Computed values

With AMSET (r²SCAN's bands fitted to HSE06's, with spin-orbit coupling), we obtain for Y2SiCl2 in R-3m (temperature: 600, bands: hse06, carriers: electrons, doping: 20) a μe (AMSET, 600 K) of 71 cm2/V·s, an electron drift mobility along the second-best axis at T = 600 K from AMSET of 105 cm2/V·s, a fraction of electron scattering due to polar phonons in the pure crystal at 600 K of 91 %, an inverse electron lifetime due to polar phonons in the impurity-free crystal at 600 K of 63.6 per ps, an electron mobility at n = 10²⁰ cm⁻³ and 600 K (AMSET) of 67 cm2/V·s and an AMSET n-type electrical conductivity σ at n = 10²⁰ cm⁻³ and T = 600 K of 1084 S/cm.